MgZn2Te3 (Cc), (101) surface by r2SCAN+rVV10 => surface energy 0.44 J/m2
In₂SbP (102) surface (I-42d) by DFT-r2SCAN => surface energy 0.55 J/m2
Mn₂Pd₃CuIn₂ (01-18) surface (R3m) by DFT-r2SCAN => surface energy 1.23 J/m2
Cd₃SiO₅ (111) surface (P-43m) by DFT-r2SCAN => surface energy 0.79 J/m2
Bi₂TiO₅ (100) surface (Cmc2₁) by r2SCAN+rVV10 => surface energy 0.89 J/m2
BaICl (103) surface (Pnma) by r2SCAN+rVV10 (remark: perhaps lowered by a distortion) => surface energy 0.30 J/m2
Ba₃Lu₂O₆ (100) surface (I4/mmm) by DFT-r2SCAN => surface energy 0.82 J/m2
V₂GeN (10-12) surface (P6₃/mmc) by DFT-r2SCAN => surface energy 1.69 J/m2
CuBS₂ (110) surface (I-42d) by DFT-r2SCAN => surface energy 0.36 J/m2
PrRhIn (10-10) surface (P-62m) by DFT-r2SCAN => surface energy 1.19 J/m2
Sm4AlS2 (Cmcm), (131) surface by r2SCAN+rVV10 => surface energy 1.14 J/m2
Mg₃In (30-31) surface (P6₃/mmc) by DFT (LDA) => surface energy 0.72 J/m2
InAlN₂ (110) surface (Pna2₁) by DFT-r2SCAN => surface energy 1.89 J/m2
Cu₇S₄ (101) surface (Pnma) by r2SCAN+rVV10 => surface energy 0.48 J/m2
ScNi4As2 (P42/mnm), (110) surface, no spin by DFT-r2SCAN => surface energy 1.53 J/m2
K₂NaCl₃ (10-13) surface (P-3m1) by DFT-r2SCAN => surface energy 0.22 J/m2